Simulation summary

DFT (r2SCAN) run on Mg6B2N (#164), spin-orbit: if heavy finished: logarithmic mean energy of the phonons that couple in r2SCAN, with any correction for spin-orbit coupling = 29.3 meV, product of λ and the phonons' mean square energy in r2SCAN, with any correction for spin-orbit coupling = 454 meV²
DFT (r2SCAN) run on Pb2Sn2Sb2Te (#166) finished: formation energy = -0.14 eV per atom
DFT (r2SCAN) run on L12 Ni3Pd finished: volume = 11.7 Å³ per atom
r2SCAN+U run on FeIr3O6 (#146) finished: net magnetic moment = 0.00 μB per atom